When decohesion between adjacent (001) planes in SiO2 (#136) (rutile structure, cleaved between atomic layers 1.33 Å apart, both surfaces terminated by Si and O) is calculated with r²SCAN+rVV10 on r²SCAN geometries (remark: not checked against measurements; may depend on the slab's thickness), the relaxed work of separation (both faces together, in the 1×1 cell) is 6.38 J/m².